DFT results

According to r²SCAN+rVV10, the etch step (*O)Si(OH)3 + H2O(g) + H2O(g) → *OH + H2O(g) + Si(OH)4(g) (H2O breaking the last Si-O back bond, with a second H2O as the proton's relay; once the site has reacted with 2 H2O) on amorphous SiO<sub>2</sub> surface with 1.4 free OH/nm² (at the Si that starts bonded to O at 1.62, O at 1.63, O at 1.63 and O at 1.64 Å, whose 1.64 Å bond breaks, 1.45 nm² cell) (remark: not checked against measurements; one patch of a glass that a learned potential made; one site of one small amorphous model; the surface is metastable, as it has a lower form) has a co-adsorption energy of both molecules before reaction (negative if bound) of -2.42 eV, a reaction energy (from the separated reactants to the separated products) of 0.88 eV, a reaction energy (from the separated reactants to the separated products, at the best site found) of 0.76 eV, a reaction energy (from the separated reactants to the adsorbed products, before desorption) of -0.86 eV and a desorption energy of both gaseous products of 1.74 eV.